Computed values

orthorhombic TaNb5As2P4 (Imm2, orthorhombic), -0.5% uniaxial strain along [001] | DFT-PBEsol | cell length a 3.343 Å | b-axis lattice constant 3.376 Å | lattice constant c 34.07 Å | density 7.940 g/cc | average nearest-neighbour interatomic distance 2.528 Å | shortest Ta–X distance (X in the first shell) 2.520 Å